According to the study of doping limits (r²SCAN+rVV10, against HSE06's band edges), Zn5TeSe4 in R3m has a p-type doping limit above the valence-band top of -0.92 eV and a n-type doping limit below the conduction-band bottom of -0.07 eV.